First-principles data

cubic O₃W (space group Pm3̄m), -4.5% uniaxial strain along [001] by DFT (PBEsol) (remark: without LO-TO splitting) => highest phonon wavenumber at q = 0 (without LO–TO splitting) 799 1/cm
hexagonal AlAs₆B₅ (space group P6̄m2) by PBE+D3(BJ) => formation enthalpy 0.68 eV per atom